First-principles data

r²SCAN+rVV10 gives an m-ZrO<sub>2</sub> (-111) slab in vacuum (P21/c, 6 cation layers) (clean, 1 Sn-for-Zr substitution per surface cell of 44 Å², dopants in the second cation layer) (remark: not checked against measurements) a mean effective coordination number of Sn of 6.4, a mean bond length of Sn of 2.109 Å, a mean Bader charge of Sn of 2.58 e and a mean change in the bond vectors far from the dopants of 0.00 Å.